Computed values

Mg$_7$In$_2$Ga$_2$ in C2/m, (100) facet, 10.3 Å film by HSE06 -> E$_{vac}$ − E$_F$ 3.68 eV